{"formula": "Cr2Ta2O11", "sg": "R-3m", "xc": "r2SCAN+U+rVV10", "theoretical density [g cm⁻³]": 5.08, "formation energy ΔEcp relative to the most competing phases [meV/atom]": 29}
{"formula": "triclinic Na2Mg(SO3)2·2H2O", "sg": "P-1", "xc": "r2SCAN+rVV10", "theoretical density [g cm⁻³]": 2.36, "formation energy ΔEcp relative to the most competing phases [meV/atom]": 54, "cohesive energy Ec [eV/atom]": 4.14}
{"formula": "monoclinic In2Se2S", "sg": "Cc", "xc": "r²SCAN", "theoretical density [g cm⁻³]": 4.79, "formation energy ΔEcp relative to the most competing phases [meV/atom]": 25, "cohesive energy Ec [eV/atom]": 3.25}
{"formula": "cubic Al5AgS8", "sg": "F-43m", "xc": "r²SCAN", "theoretical density [g cm⁻³]": 3.20, "formation energy ΔEcp relative to the most competing phases [meV/atom]": 27, "cohesive energy Ec [eV/atom]": 4.29, "lab value": "Ag0.5Al2.5S4 (alloy, spinel, Fd-3m): density = 3.26 g/cm³ (X-ray density)"}